tetragonal SrRhAuGa2 [P4/nmm] by DFT (r2SCAN) => unscreened Drude plasma frequency ħω_p 4.54 eV, minimum unscreened plasma energy over polarizations 3.95 eV, position of the lowest plasmon resonance 12.44 eV, plasmonic figure of merit −ε′/ε″ at 633 nm 0.42, percentage of solar radiation absorbed by an opaque slab 36 %, luminous transmittance T_lum for a 10 nm thin film 26 %
hexagonal Hf6MoSb2 [P-62m] by DFT (r2SCAN) => unscreened Drude plasma frequency ħω_p 2.40 eV, minimum unscreened plasma energy over polarizations 1.78 eV, position of the lowest plasmon resonance 18.29 eV, percentage of solar radiation absorbed by an opaque slab 43 %, luminous transmittance T_lum for a 10 nm thin film 22 %, spectral width of the hyperbolic regime 0.00 eV
tetragonal LaNiRhGe2 [I-4m2] by DFT (r2SCAN) => unscreened Drude plasma frequency ħω_p 4.33 eV, minimum unscreened plasma energy over polarizations 3.67 eV, position of the lowest plasmon resonance 14.04 eV, percentage of solar radiation absorbed by an opaque slab 47 %, luminous transmittance T_lum for a 10 nm thin film 31 %, spectral width of the hyperbolic regime 0.00 eV
Y2Ni3P [Fmmm] by DFT (r2SCAN) => unscreened Drude plasma frequency ħω_p 2.36 eV, minimum unscreened plasma energy over polarizations 2.14 eV, position of the lowest plasmon resonance 14.79 eV, plasmonic figure of merit −ε′/ε″ at 633 nm 0.44, percentage of solar radiation absorbed by an opaque slab 37 %, luminous transmittance T_lum for a 10 nm thin film 26 %
tetragonal CaCu2Al2 [P4/nmm] by DFT (r2SCAN) => unscreened Drude plasma frequency ħω_p 5.87 eV, minimum unscreened plasma energy over polarizations 4.77 eV, position of the lowest plasmon resonance 12.97 eV, plasmonic figure of merit −ε′/ε″ at 633 nm 1.2, percentage of solar radiation absorbed by an opaque slab 25 %, luminous transmittance T_lum for a 10 nm thin film 37 %
tetragonal ScAu2In [P4/mmm] by DFT (r2SCAN) => unscreened Drude plasma frequency ħω_p 5.59 eV, minimum unscreened plasma energy over polarizations 5.14 eV, position of the lowest plasmon resonance 11.79 eV, plasmonic figure of merit −ε′/ε″ at 633 nm 0.49, percentage of solar radiation absorbed by an opaque slab 34 %, luminous transmittance T_lum for a 10 nm thin film 29 %
tetragonal Li2Mg2RhPdZn2 [P-4m2] by DFT (r2SCAN) => unscreened Drude plasma frequency ħω_p 6.56 eV, minimum unscreened plasma energy over polarizations 6.33 eV, position of the lowest plasmon resonance 12.90 eV, plasmonic figure of merit −ε′/ε″ at 633 nm 1.3, percentage of solar radiation absorbed by an opaque slab 25 %, luminous transmittance T_lum for a 10 nm thin film 39 %
orthorhombic Hf2ZnN [Cmcm] by DFT (r2SCAN) => unscreened Drude plasma frequency ħω_p 3.52 eV, minimum unscreened plasma energy over polarizations 2.76 eV, position of the lowest plasmon resonance 16.09 eV, percentage of solar radiation absorbed by an opaque slab 45 %, luminous transmittance T_lum for a 10 nm thin film 22 %, spectral width of the hyperbolic regime 0.00 eV
monoclinic Au5Zn [C2/m] by DFT (r2SCAN) => unscreened Drude plasma frequency ħω_p 8.09 eV, minimum unscreened plasma energy over polarizations 7.70 eV, plasmonic figure of merit −ε′/ε″ at 633 nm 3.9, percentage of solar radiation absorbed by an opaque slab 20 %, luminous transmittance T_lum for a 10 nm thin film 56 %, spectral width of the hyperbolic regime 0.00 eV
tetragonal TaIr5Ga4 [P4/mmm] by DFT (r2SCAN) => unscreened Drude plasma frequency ħω_p 5.43 eV, minimum unscreened plasma energy over polarizations 5.03 eV, position of the lowest plasmon resonance 22.14 eV, percentage of solar radiation absorbed by an opaque slab 44 %, luminous transmittance T_lum for a 10 nm thin film 28 %, spectral width of the hyperbolic regime 0.00 eV
monoclinic Sc4RhPd5 [C2/m] by DFT (r2SCAN) => unscreened Drude plasma frequency ħω_p 3.33 eV, minimum unscreened plasma energy over polarizations 3.12 eV, position of the lowest plasmon resonance 10.43 eV, plasmonic figure of merit −ε′/ε″ at 633 nm 0.06, percentage of solar radiation absorbed by an opaque slab 44 %, luminous transmittance T_lum for a 10 nm thin film 30 %
orthorhombic Ca2Pt2Au [Immm] by DFT (r2SCAN) => unscreened Drude plasma frequency ħω_p 4.32 eV, minimum unscreened plasma energy over polarizations 3.60 eV, position of the lowest plasmon resonance 10.27 eV, plasmonic figure of merit −ε′/ε″ at 633 nm 0.28, percentage of solar radiation absorbed by an opaque slab 48 %, luminous transmittance T_lum for a 10 nm thin film 42 %
CaPd4Sb2 [P42/mnm] by DFT (r2SCAN) => unscreened Drude plasma frequency ħω_p 3.50 eV, minimum unscreened plasma energy over polarizations 3.02 eV, position of the lowest plasmon resonance 13.11 eV, plasmonic figure of merit −ε′/ε″ at 633 nm 0.51, percentage of solar radiation absorbed by an opaque slab 38 %, luminous transmittance T_lum for a 10 nm thin film 36 %
hexagonal ScMgCu [P-62m] by DFT (r2SCAN) => unscreened Drude plasma frequency ħω_p 4.15 eV, minimum unscreened plasma energy over polarizations 3.65 eV, position of the lowest plasmon resonance 4.88 eV, optical transparency window width ΔE above the plasmon 0.00 eV, plasmonic figure of merit −ε′/ε″ at 633 nm 0.87, percentage of solar radiation absorbed by an opaque slab 34 %
CrRuGa [I4mm] by DFT (r2SCAN) => unscreened Drude plasma frequency ħω_p 3.68 eV, position of the lowest plasmon resonance 20.12 eV, percentage of solar radiation absorbed by an opaque slab 46 %, luminous transmittance T_lum for a 10 nm thin film 16 %, average interband ε₂ between 800 and 2500 nm 22
tetragonal BaCa2Bi2O7 [I4/mmm] by DFT (r2SCAN) => unscreened Drude plasma frequency ħω_p 3.07 eV, minimum unscreened plasma energy over polarizations 0.12 eV, position of the lowest plasmon resonance 1.62 eV, interband transition threshold 2.08 eV, optical transparency window width ΔE above the plasmon 0.47 eV, percentage of solar radiation absorbed by an opaque slab 62 %